Simulation summary

## film of a-Ga₀.₆Be₀.₄O₀.₇₉N₀.₃₄ on gallium nitride
dielectric-dependent PBE0 results
remark: a learned potential made the glass
computed insulator gap: 4.435 eV

## amorphous Zn0.8Sr0.2O1 on GaN
dielectric-dependent PBE0 results
remark: a learned potential made the glass
computed insulator gap: 3.500 eV

## film of a-Ga₀.₈Al₀.₂O₁.₅ on gallium arsenide
dielectric-dependent PBE0 results
remark: a learned potential made the glass; this method failed its lab check
computed insulator gap: 5.012 eV

## film of a-Hf₀.₅Ti₀.₅O₁.₄₅N₀.₃₆ on silicon
dielectric-dependent PBE0 results
remark: a learned potential made the glass; this method failed its lab check
computed insulator gap: 4.005 eV